Computed values

PBEsol predicts that a freestanding sheet of ordered AlTe0.5Se0.5 has a cell length a of 3.897 Å and a thickness d from the bottommost to the topmost atom of 5.026 Å.
SevenNet-l3i5 (machine-learned potential) predicts that CdCs2Cl2F2 (space group I4/mmm) (remark: doubtful: the cell and its end members may not have kept one structure) has an energy of mixing ΔE_mix (reference states: Cs2CdCl4 and Cs2CdF4, both in space group I4/mmm) of 73.52 meV atom⁻¹.
PET-OMat-S (machine-learned potential) gives the (11-20) surface plane of Si3C (space group P3m1) (6.7 Å thick) a specific surface energy of 0.73 J/m2.
r2SCAN predicts that AlIn7P3As2Sb3 (space group Pm) has an atomic volume of 29.1 Å^3/atom.